Calculated properties

Calculations on defect complex of an oxygen vacancy and an added nitrogen atom near the a-SiO2/a-InGaZnO4 heterointerface (z = 0.8 Å into amorphous InGaZnO4, with z = 0 at interface 1) with HISS (remark: one site in one model; a metastable level in HSE06; the glass itself may hold the carrier; includes a wider rearrangement of the stack; an unsure charge correction; the same calculation in HSE06 missed its lab check) yield a +5/+4 CTL referenced to the VBM of amorphous InGaZnO4 of 3.34 eV.